{"formula": "SiH₃CH₃ on Ru/Si-terminated CsCl-type RuSi(110) precovered with 14.4 Si atoms per square nanometre", "case": "A = 0.97 nm²", "xc": "rev-vdW-DF2", "length of the C–H bond in the adsorbed state [Å]": 1.10, "length of the C–Si bond in the adsorbed state [Å]": 1.88, "maximum Si–H bond distance in the adsorbate [Å]": 1.50}